First-principles data

r2SCAN meta-GGA predicts that MgPt$_2$Ra in I4/mcm, No. 140 has a calculated band gap of 0.00 eV. HSEsol gives RbLuHfO4 in Pmc21 a calculated band gap with spin-orbit coupling of 5.58 eV and an energy above competing phases of 25 meV/atom.